compound & space group & system & functional & result \\
\hline
ilmenite-type VCuO3 & R-3 & - & derived from AMSET without the carriers' screening of phonons (r²SCAN's bands fitted to HSE06's, with spin-orbit coupling), and from the phonons' Boltzmann equation (r²SCAN) & peak n-type ZT at 900 K with the lattice thermal conductivity scaled from 300 K 0.786 \\
Hf3YN4 & C2/m & - & r²SCAN, with independent particles & film extinction coefficient at 248 nm 0.72; thin-film refractive index (n) at λ = 248 nm 2.49 \\
Ga4CaO7 & C2/c & - & r²SCAN's bands fitted to HSE06's (with spin-orbit coupling) & HSE06+SOC band gap of the bands used 4.48 eV \\
PTeS3 & P21/m & - & r²SCAN+rVV10, with independent particles & film extinction coefficient at 193 nm 1.59; thin-film refractive index (n) at λ = 193 nm 1.75 \\
HgAg2GeS4 & Pc & carriers: electrons & HSE06 & effective mass m* of electrons along the axis of smallest mass from the HSE06 hybrid functional 0.16 m0; maximum eigenvalue of the electron effective mass tensor at the HSE06 level 0.18 m0; assured DOS mass md* for electrons from HSE06 0.17 m0; HSE06 conduction-band complexity factor 0.9; assured electron complexity factor (HSE06) 0.9; minimum same-k energy spacing from the lowest conduction band to the next near the conduction band minimum in HSE06 1.34 eV \\
Sn2Ga2Ca3GeO12 & I41/acd & - & HSE06 & net magnetization 0.00 μB per atom \\
CdHg2MgSe4 & I-42m & - & HSE06 with independent particles, at long wavelengths & static birefringence Δn (HSE06, IPA) 0.020; n(0) (HSE06, IPA) 2.55 \\
CuIrHf & Pnma & - & r2SCAN & modulus of rigidity 38 GPa; Young's modulus E 106 GPa \\
SnZrSe4 & P-3m1 & temperature: 600, bands: hse06, carriers: electrons, doping: 19 & AMSET without the carriers' screening of phonons (r²SCAN's bands fitted to HSE06's, with spin-orbit coupling) & electron mobility at 600 K (AMSET) 18 cm²/(V s); AMSET electron mobility along the second-best axis at 600 K 25 cm²/(V s); ratio of POP to total scattering rate for electrons in the pristine crystal at T = 600 K 98 %; Fröhlich scattering rate for electrons in the pristine material at 600 K 190.5 per ps; electron mobility at n = 10¹⁹ cm⁻³ and 600 K (AMSET) 17 cm²/(V s); σ (AMSET, ne = 10¹⁹ cm⁻³, T = 600 K) 28 S/cm \\
AlFe2VB4 & Pmmm & - & r2SCAN & hyperbolic window width ΔE 0.11 eV; chroma C* 7; lightness L* 77; CIELAB a* -3; colour coordinate b* 7; smallest eigenvalue of the plasma frequency tensor 0.90 eV \\
WSc2O6 & P321 & - & r2SCAN & enthalpy of formation -3.21 eV/atom \\
(001)-oriented In3CuP2S2 surface & P-4m2 & - & r²SCAN+rVV10 & surface energy 0.42 J m-2 \\
CsSbS2 & P21/c & - & r²SCAN's bands fitted to HSE06's (with spin-orbit coupling) & HSE06+SOC band gap of the bands used 2.59 eV \\
CdCu2SiTeSe3 & Cm & - & r²SCAN+rVV10 & bulk modulus B 66 GPa \\
CdGa4Sb4Se & Cm & (30-2) surface & r2SCAN & surface energy 0.48 J m-2 \\
GaInMgTe4 & I-4 & - & r²SCAN+rVV10 & density 5.12 g/cm3; energy above the lowest-energy combination of other phases -1 meV/atom; cohesive energy 3.09 eV/atom \\